DFT results

Task: estimate the PBEsol result for the (100) face of Y$_{2}$CuTe [Cmcm] (film 8.1 angstroms in thickness).
Answer: γ$_{surf}$ 1.05 J/m²

Task: estimate the PBEsol result for the (010) face of MnFeB$_{2}$ [Amm2] (film 8.7 angstroms in thickness).
Answer: γ$_{surf}$ 3.69 J/m²

Q: What does r2SCAN give for the (100) face of ordered AlP$_{0.5}$As$_{0.5}$ [Pmn2$_{1}$] (film 7.9 angstroms in thickness)?
A: The γ$_{surf}$ is 0.84 J/m².

Task: estimate the PET-OMAD-S (machine-learned potential) result for the (110) face of ordered TaW$_{0.5}$Mo$_{0.5}$ [P4mm] (film 9.0 angstroms in thickness).
Answer: γ$_{surf}$ 2.98 J/m²

Q: What does PET-MAD-S 1.6 (machine-learned potential) give for the (11-20) face of FrLuS$_{2}$ [P6$_{3}$/mmc] (film 6.0 angstroms in thickness)?
A: The γ$_{surf}$ is 0.58 J/m².

Q: What does r2SCAN+SOC give for the (010) face of InAl$_{3}$AsSb$_{3}$ [Cm] (film 6.5 angstroms in thickness) (remark: doubtful: it includes the strain energy of another functional's geometry)?
A: The γ$_{surf}$ is 0.61 J/m².

Task: estimate the MS-B86bl result for the (0001) surface of Ru2Co [P-3m1] (18.9 Å film) (remark: doubtful: it includes the strain energy of another functional's geometry).
Answer: γ$_{surf}$ 2.78 J/m²

Q: What does PBEsol give for the (010) face of BaCaSn [Pnma] (film 7.9 angstroms in thickness)?
A: The γ$_{surf}$ is 0.72 J/m².